r2SCAN+rVV10//rev-vdW-DF2 gives the reaction HfF* + H* → Hf* + HF* on Hf/N-terminated HfN(100) (remark: the same calculation in rev-vdW-DF2 missed its lab check; freeing the products takes more than this barrier; a lower minimum lies just before the saddle; only an estimate, as no saddle converged; a reactant or product has no intact minimum) an activation barrier from the separately adsorbed reactants of 2.98 eV. rev-vdW-DF2 gives the Si₂H₆(a) + Cl(a) → SiH₃SiH₂(a) + HCl(a) step on the Si termination of TiSi(210) (axis lengths b < c < a) (remark: this method missed its lab check; an adsorbate has partly split; only an estimate, as no saddle converged) an activation barrier from the separately adsorbed reactants of 1.18 eV. optB88-vdW//rev-vdW-DF2 gives the reaction H2* + Cl* → HCl* + H* on Si-terminated CoSi2(111) precovered with 9.9 Cl per nm² (1.12 nm² cell) (remark: the same calculation in rev-vdW-DF2 missed its lab check on clean surfaces' barriers; the surface itself rearranges; the layer rearranges into a lower form than its reference; the layer has a lower arrangement that the search missed; the barrier may be too high, as the path starts above the reactants' lowest state; may include a further rebuilding of the surface) an activation barrier from the separately adsorbed reactants of 2.53 eV and a reverse activation barrier from the separately adsorbed products of 2.63 eV. rev-vdW-DF2 predicts that the surface reaction CH₂CHCH(CH₂)O(ads) + O(ads) → CH₂CCH(CH₂)O(ads) + OH(ads) on Rh(100) (remark: this method missed its lab check) has an activation barrier from the separately adsorbed reactants of 1.26 eV. RPBE//rev-vdW-DF2 predicts that the reaction cod* + O* → cyclo[CH2CH2CHCHCH2CHCHCH]* + OH* on Ir(100) (cod: 1,5-cyclooctadiene) has an activation barrier from the separately adsorbed reactants of 1.10 eV. rev-vdW-DF2 predicts that AlH₂* + CuI* → AlH₂I* + Cu* over Al/Cu-terminated η2-CuAl(001), axes labelled so that b < c < a (remark: this method missed its lab check; the saddle is only one stage's, and another may be higher; DFT didn't follow the whole path) has an activation barrier from the separately adsorbed reactants of 0.50 eV. optB88-vdW//rev-vdW-DF2 gives the reaction Ni(iPr-amd)2* + H* → Ni(iPr-amd)* + HiPr-amd* on Ni/Si-terminated NiSi(111) (HiPr-amd: N,N'-diisopropylacetamidine, iPr-amd: N,N'-diisopropylacetamidinate) (remark: the same calculation in rev-vdW-DF2 missed its lab check; the surface itself rearranges) an activation barrier from the separately adsorbed reactants of 1.10 eV. RPBE//rev-vdW-DF2 predicts that the reaction MoH2Cp2* + O* → MoH2(cyclo[CCHCHCHCH])(Cp)* + OH* on Mo(110) precovered with 11.4 O per nm² (1.75 nm² cell) (remark: an adsorbate's ring lies on the surface, and has nearly left its metal; the layer rearranges into a lower form than its reference; the layer has a lower arrangement that the search missed; the barrier may be far too high, as the path may not begin at the reactant's lowest pose; the layer rearranges into a higher form than its reference, and a lower one may exist) has an activation barrier from the separately adsorbed reactants of 1.71 eV. r2SCAN+rVV10//rev-vdW-DF2 gives the reaction H₂* + Cl* → HCl* + H* on Si-terminated HfSi(210) (axes b < c < a) (remark: the same calculation in rev-vdW-DF2 missed its lab check; freeing the products takes more than this barrier; a reactant or product has no intact minimum) an activation barrier from the separately adsorbed reactants of 1.54 eV. r2SCAN+rVV10//rev-vdW-DF2 predicts that the elementary step Al(C₂H₅)₃F(ads) + ZrF₃(ads) → Al(C₂H₅)₂F(ads) + Zr(C₂H₅)F₃(ads) on Al-terminated D0_23 ZrAl₃(110) (remark: the same calculation in rev-vdW-DF2 missed its lab check; the path's real top is probably higher; only an estimate, as no saddle converged) has an activation barrier from the separately adsorbed reactants of 0.09 eV. optB88-vdW//rev-vdW-DF2 gives the MoF₅* + H* -> MoF₄* + HF* step on the Si-terminated Mo₅Si₃(110) slab (remark: the same calculation in rev-vdW-DF2 missed its lab check; a much lower path may exist) an activation barrier from the separately adsorbed reactants of 2.34 eV. optB88-vdW//rev-vdW-DF2 gives SiH₄* + Cl* → SiH₃* + HCl* on Si-terminated TaSi₂(10-12) with a Cl precoverage of 9.2 per nm² (1.53 nm² cell) (remark: the same calculation in rev-vdW-DF2 missed its lab check on clean surfaces' barriers; the surface itself rearranges; an adsorbed state may be short-lived; the layer rearranges into a higher form than its reference, and a lower one may exist; the layer has a lower arrangement that the search missed; the barrier may be too high, as the path starts above the reactants' lowest state; may include a further rebuilding of the surface; the layer is metastable; only an estimate, as no saddle converged) an activation barrier from the separately adsorbed reactants of 4.01 eV. RPBE//rev-vdW-DF2 predicts that the reaction H2* + Cl* → HCl* + H* on Al-terminated Al3Ta(110) precovered with 8.6 Cl per nm² (1.4 nm² cell) (remark: the surface itself rearranges; an adsorbed state may be short-lived; the layer has a lower arrangement that the search missed; may include a further rebuilding of the surface) has an activation barrier from the separately adsorbed reactants of 1.96 eV. RPBE//rev-vdW-DF2 gives the surface reaction AlH₃* + CuCl* → AlH₃Cl* + Cu* on an Al/Cu-terminated θ-CuAl₂(101) slab an activation barrier from the separately adsorbed reactants of 0.26 eV. optB88-vdW//rev-vdW-DF2 predicts that the reaction Ru(Me-amd)2(CO)2* + O* → Ru(Me-amd)2(CO)* + CO2* on Ru(0001) precovered with 7.5 O per nm² (1.59 nm² cell, Me-amd: N,N'-dimethylacetamidinate) (remark: the same calculation in rev-vdW-DF2 missed its lab check on clean surfaces' barriers; the barrier may be far too high, as the path may not begin at the reactant's lowest pose; the barrier may be too low, as DFT didn't follow the whole path; DFT didn't follow the whole path) has an activation barrier from the separately adsorbed reactants of 1.81 eV. r2SCAN+rVV10//rev-vdW-DF2 predicts that the reaction Ta(NH2)Cp2* + H* → Ta(NH2)(Cp)* + CpH* on N-terminated ε-TaN(10-11) (remark: the same calculation in rev-vdW-DF2 missed its lab check; only an estimate, as no saddle converged) has an activation barrier from the separately adsorbed reactants of 1.87 eV. r2SCAN+rVV10//rev-vdW-DF2 predicts that the reaction CoCp2* + H* → Co(Cp)* + CpH* on Co(0001) (remark: the same calculation in rev-vdW-DF2 missed its lab check; its magnetic state may differ from rev-vdW-DF2's; the path may rise further; a lower path, on which other bonds change too, may exist; an H atom lies under the surface at this top, so a lower path may exist; only an estimate, as no saddle converged) has an activation barrier from the separately adsorbed reactants of 1.47 eV. rev-vdW-DF2 predicts that Ti(CH₃)Cl₃* + H* → Ti(CH₃)Cl₂* + HCl* on Al-terminated Al₃Ti(110) with a H precoverage of 17.1 per nm² (1.4 nm² cell) (remark: this method missed its lab check on clean surfaces' barriers; the barrier may be too high, as the path starts above the reactants' lowest state; the surface itself rearranges; the layer rearranges into a higher form than its reference, and a lower one may exist; the search may have missed a lower arrangement of the layer; a lower path, on which other bonds change too, may exist) has an activation barrier from the separately adsorbed reactants of 2.27 eV. RPBE//rev-vdW-DF2 gives the surface reaction CNC(CH₃)NC(ads) + O(ads) → CNC(CH₂)NC(ads) + OH(ads) on Ni(111) an activation barrier from the separately adsorbed reactants of 1.68 eV. r2SCAN+rVV10//rev-vdW-DF2 predicts that the reaction HCl* + O* → OH* + Cl* on Si-terminated ZrSi2(021) (axes c < a < b) (remark: the same calculation in rev-vdW-DF2 missed its lab check) has an activation barrier from the separately adsorbed reactants of 0.01 eV. optB88-vdW//rev-vdW-DF2 predicts that the reaction NiCp(NO)* + H* → Ni(NO)* + CpH* on Al-terminated NiAl(100) (remark: the same calculation in rev-vdW-DF2 missed its lab check; an adsorbate's ring lies on the surface, and has nearly left its metal; only an estimate, as no saddle converged) has an activation barrier from the separately adsorbed reactants of 2.12 eV. RPBE//rev-vdW-DF2 gives the reaction between adsorbed cyclopentadienyl and an adsorbed oxygen atom on platinum (111) giving cyclo[CCHCHCHCH] and OH (both adsorbed) an activation barrier from the separately adsorbed reactants of 1.68 eV. RPBE//rev-vdW-DF2 predicts that the reaction ScCp3* + H* → ScCp2* + CpH* on Sc/Si-terminated ScSi(010) (axes c < a < b) (remark: an adsorbate's ring lies on the surface, and has nearly left its metal; the barrier may be far too high, as the path may not begin at the reactant's lowest pose; only an estimate, as no saddle converged) has an activation barrier from the separately adsorbed reactants of 1.01 eV. r2SCAN+rVV10//rev-vdW-DF2 predicts that the reaction Mo(N(CH3)2)2* + H* → Mo(N(CH3)2)* + HN(CH3)2* on Mo/Si-terminated tetragonal MoSi2(110) (remark: the same calculation in rev-vdW-DF2 missed its lab check; the saddle is only one stage's, and another may be higher; DFT didn't follow the whole path) has an activation barrier from the separately adsorbed reactants of 1.23 eV. RPBE//rev-vdW-DF2 gives RuF₅* + Al* → RuF₄* + AlF* on RuAl(100) (Al termination, precovered with 14.9 Al per nm²) (1.07 nm² cell) (remark: the surface itself rearranges; it may split as it lands; the layer is metastable; the barrier may be too low, as DFT didn't follow the whole path; further bonds break past the saddle) an activation barrier from the separately adsorbed reactants of 0.39 eV. RPBE//rev-vdW-DF2 predicts that the reaction H₂* + Cl* -> HCl* + H* on cobalt/silicon-terminated CoSi(100) precovered with 8.5 Cl/nm² (1.17 nm² cell) (remark: the surface itself rearranges; the layer rearranges into a higher form than its reference, and a lower one may exist; the barrier may be too high, as the path starts above the reactants' lowest state) has an activation barrier from the separately adsorbed reactants of 0.76 eV. r2SCAN+rVV10//rev-vdW-DF2 gives the reaction RhCl3* + H* → RhCl2* + HCl* on Si-terminated MnP-type RhSi(011) (axes b < a < c) precovered with 15.2 H per nm² (1.58 nm² cell) (remark: the same calculation in rev-vdW-DF2 missed its lab check on clean surfaces' barriers; an adsorbed state may be short-lived; the barrier may be too low, as DFT didn't follow the whole path; a lower path may have been missed) an activation barrier from the separately adsorbed reactants of 1.48 eV. RPBE//rev-vdW-DF2 predicts that the reaction Ti(N(CH3)2)3(Cp)* + H* → Ti(N(CH3)2)3* + CpH* on N/Ti-terminated TiN(100) (remark: the path may rise further; a lower path, on which other bonds change too, may exist; only an estimate, as no saddle converged) has an activation barrier from the separately adsorbed reactants of 0.75 eV. r2SCAN+rVV10//rev-vdW-DF2 gives the surface reaction RhCl₃* + H* → RhCl₂* + HCl* on an Al/Rh-terminated RhAl(110) slab precovered with 11.9 H adatoms per nm² (1.01 nm² cell) (remark: the same calculation in rev-vdW-DF2 missed its lab check on clean surfaces' barriers; it may split as it lands; the layer rearranges into a higher form than its reference, and a lower one may exist) an activation barrier from the separately adsorbed reactants of 1.89 eV. r2SCAN+rVV10//rev-vdW-DF2 predicts that the reaction TiCl₄* + H* → TiCl₃* + HCl* on Si-terminated C54-TiSi₂(111) precovered with 17.6 H per nm² (1.36 nm² cell) (remark: the same calculation in rev-vdW-DF2 missed its lab check on clean surfaces' barriers; the surface itself rearranges; the layer has a lower arrangement that the search missed; the barrier may be too high, as the path starts above the reactants' lowest state; the layer rearranges into a higher form than its reference, and a lower one may exist; the search may have missed a lower arrangement of the layer; may include a further rebuilding of the surface) has an activation barrier from the separately adsorbed reactants of 2.09 eV. optB88-vdW//rev-vdW-DF2 predicts that the Langmuir–Hinshelwood step Ni(tmeda)Cl₂* + Al(C₂H₅)₂* → Ni(tmeda)Cl* + Al(C₂H₅)₂Cl* on Al-terminated Ni₂Al₃(10-11) (tmeda: tetramethylethylenediamine) (remark: the same calculation in rev-vdW-DF2 missed its lab check) has an activation barrier from the separately adsorbed reactants of 0.64 eV.